Computed values

compound & case & theory & remark & closest nonbonded contact between adsorbate F and surface N [Å] & largest Δd(F-F) on adsorption [Å] \\
\hline
F₂ on an isolated h-BN monolayer (no support) & coverage 0.74 per nm², intact & r2SCAN+rVV10 & at best metastable, as a reacted form is lower in r2SCAN+rVV10 & 2.21 & 0.114 \\